cyclo[CH(SiI3)CHCHCHCH] adsorbed on Si-terminated C54-TiSi2(111) by detailed balance with unit sticking on rev-vdW-DF2 (remark: this method missed its lab check on binding energies) → log10 k_des(200 °C) in s⁻¹ 9.9, log10 k_des(300 °C) in s⁻¹ 11.6, log10 k_des(400 °C) in s⁻¹ 12.8